LAK run on MgTe (Pmmn), (010) surface, 7.0 Å film (remark: doubtful: it includes the strain energy of another functional's geometry) finished: surface energy per unit area = 0.29 J/m2
HSE run on (11-20) ScAl₂ surface (P6/mmm), 13.4 Å film finished: theoretical band gap E_g = 0.00 eV [lab value: bulk ScAl2 (C15 (Cu2Mg type), Fd-3m): band gap 0 eV (a metal, no gap)]
HSE run on Al₂O₃ (aluminium oxide) (P2₁/c), (001) surface plane, 5.0 Å film finished: theoretical band gap E_g = 5.56 eV [lab value: bulk Al2O3 (hR10, R-3c): band gap 8.7 eV (ceramic, >99% purity)]
SevenNet-l3i5 (machine-learned potential) run on PtAgBi₆ (R-3), substitutional Au impurity at the Ag site (Au(Ag)), 1 in 4 finished: substitution energy E_sub = -0.40 eV
r²SCAN run on Sc4SbS2 (Cmcm) finished: bulk modulus K = 91 GPa
mBEEF run on Y2Sc3InN6 (P2/m), neutral N vacancy (next to 2 Sc and 4 Y), 24-atom cell, from the pure elements (remark: doubtful: it includes the strain energy of another functional's geometry) finished: defect formation enthalpy ΔH_f = 4.28 eV
r²SCAN run on (111) RuIr₃ surface (Pm-3m), 4.4 Å film finished: surface energy per unit area = 2.59 J/m2
r²SCAN run on NpAl₄ (Imma) (remark: not the ground state) finished: density of states within about 0.4 eV of the Fermi energy = 0.522 states/eV per atom, spin polarization near the Fermi level = 26.69 %, highest spin moment of any atom = 3.702 μ_B
TM run on Zr4Al (I4/m), (001) surface, 6.4 Å film finished: work function Φ = 3.69 eV
GGA-PBEsol run on Pb2Sn2HgS5 (Cm), (010) surface, 8.3 Å film finished: ionization potential (IP) = 4.63 eV
r²SCAN run on (010) AuAsTe surface (Cm), 10.0 Å film (remark: doubtful: it includes the strain energy of another functional's geometry) finished: surface energy per unit area = 0.73 J/m2
GGA-PBEsol run on MgYIn (P31m), Mn substituting for Mg, 1 in 9 finished: substitution energy E_sub = 1.19 eV
HSE03 run on (11-20) Ir₃Pt surface (R-3m), 4.1 Å film finished: theoretical band gap E_g = 0.00 eV
LDA run on Sn2HgBi2 (P-1), (001) surface, 11.5 Å film finished: density of states within about 0.2 eV of the Fermi energy = 0.567 states/eV per atom
TASK run on (10-11) ilmenite-type magnesium metagermanate surface (R-3), 4.1 Å film finished: E_vac − E_CBM = 0.51 eV
r²SCAN run on Fe₇CoB₄ (Amm2) finished: cell parameter a = 7.183 Å, b = 4.212 Å, lattice parameter c = 7.191 Å